First-principles data

compound; space group; theory; result
BiGeTe3; P-31m; r2SCAN+rVV10; magnetic moment per atom 0.00 μB per atom
calcium palladium iodide Ca2PdI2; P-3m1; DD-r2SCANH with spin-orbit coupling; computed band gap 1.45 eV
CoI2; I-42d; r2SCAN+rVV10; "site magnetic moment (max.) 2.39 μB; volume magnetization μ_0M 0.00 T; min(E_non-FM) − E_FM -55.3 meV per magnetic atom"
intermetallic U4RhGa12; Im-3m; r2SCAN; "calculated density 9.90 g cm⁻³; energy relative to the most stable decomposition products -40 meV per atom; E_coh per atom 4.11 eV/atom; DOS at the Fermi level 0.28 per eV per atom"